DFT results

the reaction SiH4* → SiH3* + H* on Si-terminated tetragonal MoSi2(112) precovered with 9.7 CO per nm², 1.24 nm² cell by harmonic transition-state theory on r2SCAN+rVV10//rev-vdW-DF2 (remark: the same calculation in rev-vdW-DF2 missed its lab check on clean surfaces' barriers; the layer has a lower arrangement that the search missed; the surface itself rearranges; may include a further rebuilding of the surface) => log10 of the reactive uptake coefficient at 300 °C, excluding site blocking by the layer -28.5
shorted MIM capacitor with a wurtzite Al0.67Sc0.33N(0001) dielectric and Pt(111) electrodes, 8 cation planes thick, ordered alloy with zigzag chains of the rarer cation, fcc Pt strained to fit the film, single domain, with 1/3 F added for each outermost cation at its top interface, polarized toward the top interface by r2SCAN+rVV10 (remark: not checked against measurements) => zero-field surface-normal polarization of the local structure at mid-thickness (layered hexagonal P6₃/mmc phase taken as P = 0) 100.8 μC/cm2, electric displacement field at the center of the film 98.4 μC/cm2, out-of-plane strain at the film centre with respect to bulk constrained to the same in-plane lattice -0.4 %, avg. out-of-plane polar cation–anion offset (bulk) 0.50 angstrom
reconstructed hydroxylated tetragonal SrTiO3(001), SrO-terminated, with OH bridging two Sr and lattice OH, after adsorbing 0.8 HCl per nm², removal of one surface atom as H2O(g), 1.21 nm² cell by HSE06//r2SCAN+rVV10 (remark: not checked against measurements; a rebuilt layer, which a real surface needn't reach; an upper bound) => minimum removal energy over the sites sampled, any ligands coming from the surface 0.73 eV
cubic SrF2 (strontium difluoride) [Fm-3m], fluorite-type structure, in tension along [100], other stresses relaxed by DFT-PBEsol (remark: past the first instability in r2SCAN) => true stress at 32.5% tensile strain 29.3 GPa, true stress at 35% tensile strain 30.6 GPa, true stress at 37.5% tensile strain 31.7 GPa, true stress at 40% tensile strain 32.4 GPa, true stress at 42.5% tensile strain 33.0 GPa, true stress at 45% tensile strain 33.6 GPa
4H-SiC(000-1), with one H on each top C atom, after replacing 12.2 H per nm² by F, removal of one surface atom as SiF4(g), 0.98 nm² cell by RPBE//r2SCAN+rVV10 (remark: not checked against measurements; a rebuilt layer, which a real surface needn't reach; an upper bound; its electronic state is in doubt; on the hexagonally stacked one of this polytype's two terraces) => minimum removal energy over the sites sampled, any ligands coming from the surface 7.10 eV
Ni(CH2CHCH2)2 adsorbed on Ni/Si-terminated NiSi(111) precovered with 7.8 Ni per nm², 1.16 nm² cell by RPBE//rev-vdW-DF2 (remark: the same calculation in rev-vdW-DF2 missed its lab check on clean surfaces; an adsorbed state may be short-lived) => binding energy to the surface (negative if bound) -2.29 eV
shorted MIM capacitor with a wurtzite AlN(0001) dielectric and Ag(001) electrodes, 8 cation planes thick, fcc Ag strained to fit the film, abrupt single-domain model by r2SCAN+rVV10 (remark: not checked against measurements) => avg. out-of-plane polar cation–anion offset (bulk) 0.59 angstrom
adsorbate-free Rh(111), band of the antisymmetric deformation of CH3 bonded to N (the higher in wavenumber of 2 such; 2 modes per cell) at the reacting site before the step NMe2* + H* → HNMe2 (earlier: HNMe2 dissociates at a bond to H), 1.0 nm² cell by DFT-PBEsol (remark: not checked against measurements) => IIR per cell (E ⊥ surface) 2.5 km/mol